- oxygen-deficient, aluminum-doped ZrO<sub>2</sub> in the tetragonal P42/nmc structure (compensating vacancies on 1.56% of O sites, dopants on 6.25% of cation sites and filling one by one the adjacent cation layers stacked along b of the polar cell), σ = 0, Zr<sub>30</sub>Al<sub>2</sub>O<sub>63</sub> supercell: r²SCAN (remark: the same calculation in r2SCAN+rVV10 missed its lab check) energy relative to the polar o-phase (Pca2_1) -14.9 meV per formula unit
- bare Ge(100), with buckled dimers (p(2×2)), C atom (in C8H13Pt; bonded to 3 H and Pt; one of 2 alike) of reacted Pt(MeCp)Me3 (split into C8H13Pt (on Ge) and CH3 (on Ge)), coverage 0.78 per nm²: HSE06 ΔSCF on r2SCAN+rVV10 geometries (remark: not checked against measurements; other products may be lower) core-level C 1s binding-energy shift (relative to C bonded to 3 H and Pt in gaseous Pt(MeCp)Me3) -0.63 eV
- hafnon (hafnium orthosilicate), vacancy–B complex (V<sub>O</sub>–B<sub>Si</sub>), net charge +1 e: r²SCAN (remark: such values missed their lab check, which had only other elements; the frozen core may make Hf's shifts 10 to 20% too large) Hf 4f E<sub>B</sub>(defective) − E<sub>B</sub>(pristine) in the initial-state picture for an atom 2.7 Å from the defect centre 0.46 eV, Hf 4f E<sub>B</sub>(defective) − E<sub>B</sub>(pristine) in the initial-state picture for an atom 3.3 Å from the defect centre 0.60 eV, Hf 4f E<sub>B</sub>(defective) − E<sub>B</sub>(pristine) in the initial-state picture for an atom 3.4 Å from the defect centre 0.11 eV, Hf 4f E<sub>B</sub>(defective) − E<sub>B</sub>(pristine) in the initial-state picture for an atom 3.8 Å from the defect centre 0.56 eV
- amorphous Ga-Zn-O with Ga:Zn = 2:1, O atom (bonded to 1 Ga and 3 Zn; 3.45 Å from the defect) at an O vacancy with one H 3.0 Å away (charge -1; as H on metal; the missing O was bonded to 2 Ga and 2 Zn; the metals nearest to the vacant site are Ga at 1.1 Å, Ga at 1.7 Å, Zn at 2.5 Å, Ga at 3.2 Å and Zn at 3.4 Å): r²SCAN (remark: such values missed their lab check; a learned potential made the glass; metals trap two of the electrons; includes a lasting rearrangement of the glass; the sign means little, as η is near 1) ¹⁷O NMR quadrupolar coupling parameter C_Q 3.69 MHz, electric field gradient asymmetry parameter 0.94
- Ta<sub>2</sub>O<sub>5</sub> in non-crystalline form, reaction Ta-O + H2S → Ta-SH + H-O of one molecule with one Ta-O bond, single reaction site picked for a low TS: breaking bond 2.01 Å, first shell of attacked Ta 5 O, first shell of leaving O 3 Ta, angles to the bond at leaving atom 100° and 141°: PBE0-D3(BJ) on r2SCAN+rVV10 geometries (remark: not checked against measurements; a learned potential made the glass; the search is unsure in glasses with a metal) reactant complex energy with respect to the isolated molecule and the empty glass -0.09 eV
- NbAl<sub>3</sub> (niobium trialuminide) (I4/mmm), Hf diffusion via vacancies, on the Al sublattice, in a pair with one Al vacancy: RPBE on r2SCAN geometries (remark: not checked against measurements) impurity–vacancy binding energy (positive if attractive) 0.19 eV
- Al(100) slab, initially bare, with S surface coverage of 12.6 atoms per square nanometre, removal of one surface atom as Al(g), 1.27 nm² surface cell: r2SCAN+rVV10 (remark: not checked against measurements; a rebuilt layer, which a real surface needn't reach; an upper bound) minimum removal energy over the sites sampled, any ligands coming from the surface 3.94 eV
- AlAs (F-43m), in compression along [110], other stresses relaxed: r²SCAN lowest elastic wave modulus when strained 12% in compression 3.1 GPa
- an extra Sn atom in organosilicate glass (SiCOH) with one methyl group to three Si, charge +2, Fermi level at mid-gap, mean over cells' lowest sites: DD-PBE0 on r2SCAN geometries (remark: not checked against measurements; the glass is a bond-switching model) solution energy relative to a free Sn atom -0.24 eV
- wurtzite gallium(III) nitride, Zn–Mg complex (Zn<sub>Ga</sub>–Mg<sub>Ga</sub>), lowest formation energy configuration for each q: HSE (remark: the pair may not be bound; not checked against measurements) variation in defect formation energy with Fermi level at the top of the valence band, charge state -2, isotropic volume change of -1.5% 106 meV, variation in defect formation energy with Fermi level at the top of the valence band, charge state -2, isotropic volume change of +1.5% -109 meV, formation energy at -2% (001) biaxial strain relative to the unstrained crystal, charge state -2, Fermi level at the valence band maximum 96 meV, formation energy at +2% (001) biaxial strain relative to the unstrained crystal, charge state -2, Fermi level at the valence band maximum -432 meV, strain-induced shift in formation energy for the lowest-energy defect orientation, uniaxial stress along [100], -1% strain, q = -2, E<sub>F</sub> = E<sub>VBM</sub> -57 meV, strain-induced shift in formation energy for the lowest-energy defect orientation, uniaxial stress along [100], +1% strain, q = -2, E<sub>F</sub> = E<sub>VBM</sub> -99 meV
- non-crystalline In–Ga–Zn oxide with [In]:[Ga]:[Zn] = 1:4:1, Ga atom (neighbours O at 1.91, 1.96 and 1.96 Å; H at 1.67 Å; nearest metal Ga at 2.64 Å; 1.67 Å from the defect) at an O vacancy with one H 2.2 Å away (charge 0; as H on metal; the missing O was bonded to 3 Ga; the metals nearest to the vacant site are Ga at 1.6 Å, Ga at 1.7 Å, Ga at 2.4 Å, Ga at 3.7 Å and Ga at 3.7 Å): HSE06 on r2SCAN geometries (remark: a learned potential made the glass; this form is never the stable one in HSE06) N<sub>s</sub>↑ − N<sub>s</sub>↓ in the atom's PAW sphere -0.006 electrons, spin-up minus spin-down p occupancy of the atom's PAW sphere 0.082 electrons, d spin density integrated over the atom's PAW sphere 0.024 electrons
- polar orthorhombic ZrO<sub>2</sub> (space group 29) with a cation-site Sn fraction of 6.25%, Zr<sub>30</sub>Sn<sub>2</sub>O<sub>64</sub> SQS (one configuration), (001) film, in-plane strain 0% biaxial, single domain, long axis labelled 1, polarization axis labelled 3 with its sense taken from the fluorite parent: r²SCAN (remark: not checked against measurements) effective d<sub>33</sub> of a film clamped by its substrate, along the film normal -5.56 pm/V
- antiferrodistortive strontium titanium oxide, Co replacing Ti, total magnetic moment 4 μB for q = -1 and 3 μB for q = -2: HISS (remark: depends on the cell's size; may include a distortion of the host itself; from an extrapolated curve; such barriers missed their lab check, and real ones can be far lower) E<sub>b</sub>,p (classical, CC diagram, q = -2 before capture) 0.26 eV
- the reaction Ni(CH2CHCH2)(Cp)* → Ni(CH2CCH2)(Cp)* + H* on Ni-terminated δ-Ni2Si(100) (axes b < a < c) precovered with 5.7 CH3 per nm², 1.05 nm² cell: r2SCAN+rVV10//rev-vdW-DF2 (remark: the same calculation in rev-vdW-DF2 missed its lab check on clean surfaces' barriers; the layer rearranges into a higher form than its reference, and a lower one may exist; any barrier to entering the layer is left out) transition-state energy relative to the gas-phase reactant 0.04 eV
- amorphous Ga-Zn-O with Ga:Zn = 1:1, O atom (bonded to 2 Ga and 1 Zn; 3.15 Å from the defect) at an O vacancy (charge 0; the missing O was bonded to 2 Ga and 1 Zn; nearest metals Ga at 1.5 Å, Ga at 1.7 Å, Zn at 2.5 Å, Ga at 3.5 Å and Ga at 3.8 Å): LAK on r2SCAN geometries (remark: such values missed their lab check; a learned potential made the glass) ¹⁷O NMR quadrupolar coupling parameter C_Q 5.93 MHz
- a-InGaZnO<sub>4</sub> (low density, 5.24 g/cc), Ga atom (bonded to 4 O; 3.61 Å from the defect) at an O vacancy with one H 2.8 Å away (charge -1; as H on metal; the missing O was bonded to 2 Ga and 2 Zn; the metals nearest to the vacant site are Ga at 1.5 Å, Ga at 1.6 Å, Zn at 2.5 Å, Zn at 2.8 Å and Ga at 3.6 Å): r²SCAN (remark: not checked against measurements; a learned potential made the glass; metals trap two of the electrons, and in HSE06 such forms are almost never as stable as charge +1; without the cell's charged background, about 0.2 eV higher per unit of positive charge; with the core hole its sign may differ) initial-state gallium 1s core-electron binding energy minus its mean value in the film without defects -0.54 eV, initial-state contribution to the Ga 1s binding energy shift, referenced to the same atom with no defect present -0.22 eV
- InGaZnO4 (R3m) with Re on 11.1% of the Zn sites (1.4×10²¹ cm⁻³), crystal with Ga and Zn in separate layers, periodic array of neutral dopants, at the undoped r2SCAN lattice, site symmetry 1, no spin-orbit coupling: LAK on r2SCAN geometries (remark: not checked against measurements; another form is close in energy, and other methods may prefer it) doped-to-undoped band velocity ratio at the Fermi surface, corrected for supercell band folding 0.95, Bloch character of the unfolded band at the Fermi energy 93 %, Re character of the band at the Fermi surface 4.0 %, percentage contribution of the replaced atom to the undoped band at the Fermi level 0.9 %
- interstitial molecular N<sub>2</sub> in amorphous In-Ga-Zn-O with In:Ga:Zn of 1:1:2, averaged over void-adjacent sites: HSE06 (relaxed in HSE06) + transition-state theory with r2SCAN prefactors (remark: a learned potential made the glass; not checked against measurements; a lower hop is often missed; one hop doesn't show how mobile it is) log10 of the per-second rate of N<sub>2</sub> relocation over the lowest barrier, 0 charge state, 100 °C -13.9, log10 of the per-second rate of N<sub>2</sub> relocation over the lowest barrier, 0 charge state, 250 °C -6.3, log10 of the per-second rate of N<sub>2</sub> relocation over the lowest barrier, 0 charge state, 400 °C -2.0
- AlOs (Pm-3m), iodine trapped by the osmium vacancy, I coordinated by 8 Al and 6 Os, vacancy formation energy included, I from HI releasing H<sub>2</sub>, removed Os referenced to elemental Os: r2SCAN+rVV10 on rescaled r2SCAN geometries (remark: not checked against measurements) E<sub>sol</sub> (no ZPE) 4.30 eV, solution energy including r2SCAN zero-point energy 4.31 eV
- clean Si(001)-2×1, band of the bend of SiH bonded to Ge and two Si (2 modes per cell) at the reacting site after the step Si2H6(g) → Si2H5* + H* (at the two atoms of one dimer (bare Si and bare Ge)), 2.4 nm² cell: r2SCAN+rVV10 (remark: not checked against measurements; the product may have lower forms) IR intensity per cell from the dynamic dipole normal to the surface 0.4 km/mol
- amorphous In-Zn oxide (In:Zn = 1:1), O atom (bonded to 3 In and 1 Zn at 2.11 to 2.26 Å), defect-free, quenched sample 7: r²SCAN (remark: such values missed their lab check; a learned potential made the glass) ¹⁷O NMR quadrupolar coupling parameter C_Q 2.71 MHz, electric field gradient asymmetry parameter 0.76
- argutite (germanium oxide), Ga–Ga complex (Ga<sub>Ge</sub>–Ga<sub>Ge</sub>), charge 0, spin 1, about Cs symmetry, nucleus: Ga with 6 O at 1.89 to 2.06 Å, part of the defect, 2.06 Å from the atom with the most spin: DD-PBE0 on HSE06 geometries (remark: the isotropic part lacks core polarization) isotropic hf interaction constant a of ⁶⁹Ga -18.9 MHz, anisotropic part (A∥ − a<sub>iso</sub>)/2 of the ⁶⁹Ga hyperfine interaction 0.18 MHz
- SiO<sub>2</sub> (amorphous, 4.1 surface OH per nm²), C atom (in a molecule with no bond to the surface; bonded to H and 2 C; one of 5 alike) of intact adsorbed aniline, coverage 0.69 × 10¹⁴ cm⁻²: PBEsol ΔSCF on r2SCAN+rVV10 geometries (remark: not checked against measurements; one small patch, and a learned potential made the glass; the surface is metastable, as it has a lower form) C 1s XPS binding-energy shift w.r.t. C bonded to H and 2 C in gas-phase benzenamine, averaged over 5 such atoms 0.00 eV
- rutile-type TiO<sub>2</sub>–HfO<sub>2</sub> superlattice with (100) interfaces, period of 7 + 1 cation planes, relaxed to zero stress, P2, referred to the parent rutile axes: GGA-PBEsol (remark: not checked against measurements; the rutile cell can't hold a distortion that may lower it; functionals disagree on whether it's polar; the cell is polar, so this may be a frozen ferroelectric's response; undoped rutile TiO2 comes out much too soft) ionic polarization calculated from formal charges 16.2 μC cm⁻²
- elementary step (CH3)2NNH2* → N(CH3)2* + NH2* over Mo(110) at a PhEt precoverage of 1.7 per nm², 1.75 nm² cell, PhEt: ethylbenzene: harmonic transition-state theory on r2SCAN+rVV10//rev-vdW-DF2 (remark: the same calculation in rev-vdW-DF2 missed its lab check on clean surfaces' barriers; the search may have missed a lower arrangement of the layer; any barrier to entering the layer is left out; may be too fast, as any rise to the separated fragments isn't counted) log10 of the reactive sticking coefficient at 300 °C, neglecting site blocking by the layer 0.0
- *Ru(CO)<sub>5</sub> → *Ru(CO)<sub>4</sub> + *CO on Ru(0001) (CO precoverage 7.5 nm⁻²), surface cell area 1.59 nm²: rev-vdW-DF2 (remark: this method missed its lab check on clean surfaces' barriers; a ligand is bound by another atom than usual; an adsorbed state may be short-lived; the saddle has no imaginary mode on a rigid slab) activation energy from the adsorbed reactant 0.31 eV
- an As vacancy with added H near the interface of Al2O3 on cation-terminated In0.5Ga0.5As(001), 2.0 Å into the In0.5Ga0.5As from interface 1, the upper cation-terminated (001) face of In0.5Ga0.5As against Al2O3: HSE (remark: one site in one model; the passivant doesn't stay bonded at the defect) net spin moment of the cell at charge -1 1 μ_B, nearest-neighbor distance of the H atom, to O, charge state -1 0.974 angstrom, IAO charge on the hydrogen atom (q = -1) 0.37 e, Hirshfeld spin population of the most spin-polarized atom, In, charge state -1 0.26 μ_B
- monoclinic ZrO2 (P21/c), Ga on Zr's site, net spin 3 μB at charge +2 and 2 μB at charge +1: HSE (remark: the same atoms are lower as another defect; the host also self-traps holes; from an extrapolated curve; such barriers missed their lab check, and real ones can be far lower) E<sub>b</sub> (Marcus), hole capture, q = +1 0.14 eV
- gaseous BiCl2, name: bismuth dichloride: binary-encounter-Bethe (BEB) theory on G0W0 levels//ωB97X-D3(BJ) (remark: not checked against measurements) electron collisional ionisation rate coefficient in a Maxwellian plasma with kT_e = 2 eV 4.9e-16 m³/s, electron collisional ionisation rate coefficient in a Maxwellian plasma with kT_e = 3 eV 3.6e-15 m³/s, electron collisional ionisation rate coefficient in a Maxwellian plasma with kT_e = 5 eV 2.1e-14 m³/s, electron collisional ionisation rate coefficient in a Maxwellian plasma with kT_e = 10 eV 9.9e-14 m³/s
- N dangling bond (backed by two Si) with added H near the interface of Si<sub>3</sub>N<sub>4</sub> on the polar faces of Al<sub>0.25</sub>Ga<sub>0.75</sub>N, 5.4 Å into a-Si<sub>3</sub>N<sub>4</sub> from interface 1, where Si<sub>3</sub>N<sub>4</sub> meets the metal-polar (0001) face of Al<sub>0.25</sub>Ga<sub>0.75</sub>N: HSE (remark: one site in one model; a lower structure may be missing; a form with H as a separate proton is probably lower; not checked against measurements) binding energy of H relative to an interstitial H 5.7 Å into the amorphous Si<sub>3</sub>N<sub>4</sub>, E<sub>F</sub> at the valence-band maximum of Al<sub>0.25</sub>Ga<sub>0.75</sub>N (positive = bound) -1.37 eV
- reaction SiH4* → SiH3* + H* on Si-terminated CoSi2(111) precovered with 2.7 Me-amd per nm², 1.49 nm² cell, Me-amd: N,N'-dimethylacetamidinate: harmonic transition-state theory on r2SCAN+rVV10//rev-vdW-DF2 (remark: the same calculation in rev-vdW-DF2 missed its lab check on clean surfaces' barriers; the layer has a lower arrangement that the search missed; counts from the reactant's rearranged layer) log10 of the reactive sticking coefficient at 300 °C, neglecting site blocking by the layer -3.1
- gaseous SiHMe, name: hydrido(methyl)silicon: binary-encounter-Bethe (BEB) theory on G0W0 levels//ωB97X-D3(BJ) (remark: not checked against measurements) electron collisional ionisation rate coefficient in a Maxwellian plasma with kT_e = 2 eV 4.3e-16 m³/s, electron collisional ionisation rate coefficient in a Maxwellian plasma with kT_e = 3 eV 2.8e-15 m³/s, electron collisional ionisation rate coefficient in a Maxwellian plasma with kT_e = 5 eV 1.5e-14 m³/s, electron collisional ionisation rate coefficient in a Maxwellian plasma with kT_e = 10 eV 6.6e-14 m³/s